First-principles data

rVV10 run on monoclinic HfSeTe [C2/m] finished: V/N = 28.8 Å³ per atom
HSE06+D3(BJ) run on trigonal TiSnSSe3 [P3m1], neutral Se on the S site (Se_S) (next to 3 Ti), 36-site supercell finished: computed largest energy gap near the Fermi level = 0.496 eV, computed gap between the highest occupied and lowest unoccupied levels = 0.496 eV
hybrid DFT (HSE06) run on monoclinic YBi2Cu3O6 [C2/m] finished: ρ = 6.660 g cm⁻³, mean nearest-neighbor separation = 1.956 angstrom, lattice parameter along the a axis = 6.283 angstrom, b-axis lattice constant = 10.88 angstrom, unit cell dimension c = 6.152 angstrom, angle β between the conventional lattice vectors a and c = 109.9 deg
SG4 run on orthorhombic CaCu2O3(100) surface [Pmmn], 8.1 Å thick film finished: conduction band minimum below the vacuum level = 3.67 eV
hybrid DFT (HSE06) run on triclinic GaAl4As2Sb3 [P1], neutral Sb vacancy defect (Vac_Sb) (next to 4 Al), 40-site supercell finished: computed largest energy gap near the Fermi level = 0.533 eV, computed gap between the highest occupied and lowest unoccupied levels = 0.533 eV, net μ_spin per cell = 1 Bohr magnetons, maximum spin magnetic moment on a single atom = 0.123 Bohr magnetons
DFT-PBEsol run on TiNbCN [P-6m2], neutral N-on-C antisite (next to 4 Nb and 1 Ti), 36-atom cell finished: DOS near EF (about ±0.4 eV) = 0.481 states/eV per atom
MS-B86bl run on tetragonal Ni5Pt4 [I4/mmm] finished: DOS near EF (about ±0.4 eV) = 1.153 states/eV per atom, spin polarisation near the Fermi level = -47.17 %, maximum spin magnetic moment on a single atom = 0.902 Bohr magnetons
rev-vdW-DF2 run on monoclinic Y2GaSnGe [P21/m], neutral Y vacancy defect (Vac_Y), 30-site supercell finished: DOS near EF (about ±0.4 eV) = 0.585 states/eV per atom
rSCAN run on trigonal Zn2SiO4 [P-3m1] finished: computed largest energy gap near the Fermi level = 3.063 eV, computed gap between the highest occupied and lowest unoccupied levels = 3.063 eV [lab value: Zn2SiO4 (willemite, R-3): band gap 5.4 eV]
PET-OMat-S (machine-learned potential) run on orthorhombic Ca2Pb4Te3Se3 [Pmmm] finished: V/N = 32.0 Å³ per atom
DFT (r2SCAN) run on Ba2LaNbO6 [I4/m], neutral La vacancy, 40-atom cell finished: computed largest energy gap near the Fermi level = 2.681 eV, computed gap between the highest occupied and lowest unoccupied levels = 0.000 eV
TM run on MoIr3 [P63/mmc], In substituting for Mo, 1 in 6 finished: DOS near EF (about ±0.4 eV) = 0.523 states/eV per atom
r²SCAN+SOC run on tetragonal Nb6MoRu [I4/mmm], Ir-for-Ru substitution (Ir_Ru), site fraction 1/4 finished: DOS near EF (about ±0.4 eV) = 0.673 states/eV per atom
hybrid DFT (HSE06) run on orthorhombic CoPdZnO4 [Imma], Cd-for-Zn substitution (Cd_Zn), site fraction 1/4 finished: net μ_spin per cell = 0.000 Bohr magnetons, maximum spin magnetic moment on a single atom = 0.578 Bohr magnetons
DFT-PBEsol run on orthorhombic BaPdZn2(001) surface [Cmcm], 11.3 Å thick film finished: DOS near EF (about ±0.2 eV) = 0.497 states/eV per atom
optB88-vdW run on monoclinic Nb2V2B3 [C2/m] finished: DOS near EF (about ±0.4 eV) = 0.487 states/eV per atom
hybrid DFT (HSE06) run on rhombohedral BaCu2Al(11-20) surface [R-3m], 12.8 Å thick film (remark: doubtful: it includes the strain energy of another functional's geometry) finished: surface energy σ = 0.89 J m-2
SevenNet-0 (machine-learned potential) run on orthorhombic Ag4Cu3Pd3 [Cmmm] finished: G_Hill = 25.15 GPa, E_VRH = 70.56 GPa, frequency of the highest optical mode at Γ in the computed cell = 190.7 1/cm, Poisson's ratio (Voigt–Reuss–Hill average) = 0.403, longitudinal acoustic velocity (polycrystalline average) = 3.894 km/s, transverse elastic wave velocity in the polycrystal = 1.573 km/s
r²SCAN+rVV10 run on monoclinic Mn3IrRhSe8 [Cm] (remark: not the ground state; doubtful: it includes the strain energy of another functional's geometry) finished: enthalpy of formation = -0.57 eV/atom
HISS run on tetragonal MgRh2Pt [P4/mmm] finished: DOS near EF (about ±0.4 eV) = 0.424 states/eV per atom
DFT-PBEsol run on monoclinic Ge4N4SO [Cm] finished: hole effective mass (harmonic mean over directions) = 2.147 m_0, alloy formation enthalpy from the Cmc21 parent compounds Ge2N2O and Ge2N2S = 5.804 meV/atom
DFT (r2SCAN) run on tetragonal Mg5Ni(101) surface [P4/mmm], 9.0 Å thick film finished: surface energy σ = 0.92 J m-2
HISS run on rhombohedral BaSrTe2(11-20) surface [R3m], 7.0 Å thick film finished: computed band gap = 2.57 eV
DFT-PBEsol run on monoclinic Mg2Au3Ag4(001) surface [C2/m], 8.1 Å thick film finished: computed band gap = 0.00 eV